Sr7CaMn2Fe6O24 (No. 38) by HSE06 -> calculated gap of one spin 1.83 eV
cesium rubidium neptunium oxide (Cs2RbNp2O7) (No. 2) by r2SCAN+U -> volume 19 Å³/atom